Simulation summary

Zr6CN2 in P42/mnm / r2SCAN / imaginary part of the interband dielectric function averaged over 800–2500 nm 22.6 / mean absorption cross section per unit volume of a small sphere in water at wavelengths from 700 to 1350 nm 7.6 μm² per μm³ / mean absorption cross section per unit volume of a small sphere in water at wavelengths from 400 to 700 nm 16.5 μm² per μm³
SnPdRh in No. 62 / r2SCAN / imaginary part of the interband dielectric function averaged over 800–2500 nm 35.4 / mean absorption cross section per unit volume of a small sphere in water at wavelengths from 700 to 1350 nm 5.0 μm² per μm³ / mean absorption cross section per unit volume of a small sphere in water at wavelengths from 400 to 700 nm 20.1 μm² per μm³